Formula & Symmetry & System & Theory & Remark & Result \\
\hline
ordered Mo0.5W0.5Te2 & No. 187 & - & DFT-LDA & - & theoretical E_g^dir 1.012 eV \\
AgCuAl2 & P-6m2 & - & r2SCAN meta-GGA & - & formation energy -0.07 eV atom⁻¹ \\
La3FeAl2O9 & No. 123 & -1% (001) biaxial strain & GGA-PBEsol & doubtful & largest on-site spin moment 2.071 μ_B \\
HgZn3S2Te2 & No. 156 & - & PBEsol+D3(BJ) & doubtful: it includes the strain energy of another functional's geometry & formation energy -0.33 eV atom⁻¹ \\
HfWC2 & No. 166 & +1.2% (11-20) biaxial strain & GGA-PBE & - & atomic volume 11.5 Å^3/atom \\
Ba2RuTaO6 & P4/mmm & - & SCAN & - & total magnetic moment per atom 0.00 μB/atom \\
CdZn3Te4 & Cm & -0.75% biaxial strain in the (001) plane & GLLB-SC & - & electron effective mass m* 0.10 m_e \\
InGaPSb & No. 6 & +1.5% (001) biaxial strain & LAK & - & theoretical band gap E_g 0.00 eV \\
Li2BiNbSe6 & No. 83 & pressurized to 2 GPa & GGA-PBEsol & - & relative change in volume ΔV/V_0 -3.258 % \\
V6GaAl5 & No. 12 & - & GGA-PBEsol & - & DOS near E_F (about ±0.4 eV) 0.697 states/eV per atom \\
FePdNi2 & No. 123 & - & PET-OMat-S (machine-learned potential) & - & C44 118.1 GPa; polycrystalline Poisson's ratio ν (Hill average) 0.286; longitudinal acoustic velocity (polycrystalline average) 5.437 km s⁻¹; isotropic aggregate V_S 2.978 km s⁻¹; Debye temperature from elastic wave velocities 428.3 K \\
CdBr2 & - & sheet, -0.75% biaxial strain in its plane & r2SCAN meta-GGA & without LO-TO splitting & highest phonon wavenumber at q = 0 (without LO–TO splitting) 183 cm⁻¹ \\
Al2CoCu & No. 123 & - & PET-OMat-S (machine-learned potential) & without LO-TO splitting & highest phonon wavenumber at q = 0 (without LO–TO splitting) 354 cm⁻¹ \\
WTiSi2 & No. 6 & - & PET-MAD-S 1.6 (machine-learned potential) & doubtful: it relaxed to a cell whose proportions differ from the given one's by over 8% & frequency of the lowest Γ-point optical mode (negative values denote imaginary frequencies) 86.45 cm⁻¹ \\
In5BSbPAs4 & No. 6 & - & GGA-PBE & - & mean bond length between the B site and its 4 nearest neighbours 2.265 Å \\
LaScHf2O7 & No. 71 & ordered, space group C2, 67% unlike pairs & r2SCAN meta-GGA & doubtful: the cells may differ in a second way, such as a distortion that only some of them made, so their differences needn't come from the stated change & directionally averaged hole effective mass (harmonic mean) 1.329 m_e \\
Cd3Sn2CuO6 & P4mm & - & GGA-PBEsol & doubtful: it includes the strain energy of another functional's geometry & formation energy -0.82 eV atom⁻¹ \\
Ag2BiO3 & No. 7 & - & r2SCAN meta-GGA & - & d_min(O–first shell) 2.092 Å; longest O bond length in the first coordination shell 2.340 Å \\
ScBN2 & No. 141 & pressurized to 5 GPa & r2SCAN meta-GGA & - & atomic volume 9.8 Å^3/atom \\
MnFeNi6 & Fm-3m & - & GGA-PBE & - & C44 134.4 GPa; largest on-site spin moment 3.214 μ_B; polycrystalline Poisson's ratio ν (Hill average) 0.277; longitudinal acoustic velocity (polycrystalline average) 6.108 km s⁻¹; isotropic aggregate V_S 3.391 km s⁻¹; Debye temperature from elastic wave velocities 501.9 K \\
InBN2 & Pmmn & - & GGA-PBE & - & lattice constant a 2.873 Å; lattice parameter b 5.983 Å; unit-cell edge length c 5.595 Å; density 5.306 g/cc; mean NN distance 1.618 Å \\
SrZnO2 & No. 62 & - & GGA-PBEsol & doubtful: this method may have relaxed the cell to another structure than the given one & directionally averaged hole effective mass (harmonic mean) 1.662 m_e \\
TaWMoS6 & - & sheet & DFT-LDA & - & formation energy -1.08 eV atom⁻¹ \\
Ge3SiC2 & P3m1 & at 8 GPa & r2SCAN meta-GGA & - & relative change in volume ΔV/V_0 -7.331 % \\
Sc2InAlO6 & No. 146 & - & r2SCAN meta-GGA & - & atomic volume 11.1 Å^3/atom \\
hexagonal WSi2 & No. 180 & - & GGA-PBE & - & C44 137.1 GPa \\
Rb2O & No. 166 & using the Cs2O cell parameters & PBE0 & - & theoretical E_g^dir 1.790 eV \\
Al2CS & No. 160 & uniaxial strain ε = -0.5% along [1-100] & GGA-PBE & - & strain energy E_s 0.284 meV atom⁻¹; stress along the uniaxial loading direction (positive for tension) -0.935 GPa \\
layered LiNiO2 & R-3m & +1.2% biaxial strain in the (0001) plane & SevenNet-0 (machine-learned potential) & - & strain energy E_s 1.779 meV atom⁻¹; half-trace of the in-plane stress tensor (compression negative) 2.732 GPa \\
VPtSe4 & No. 12 & +2.4% (100) biaxial strain & PBE+D3(BJ) & - & theoretical band gap E_g 0.00 eV \\
MgSiN2 & No. 160 & -3% (0001) biaxial strain & GGA-PBE & - & atomic volume 10.5 Å^3/atom \\
fcc Rh & - & - & WC & - & DOS near E_F (about ±0.2 eV) 1.286 states/eV per atom; mean Fermi velocity ⟨v_F⟩ 6.194 10⁵ m/s \\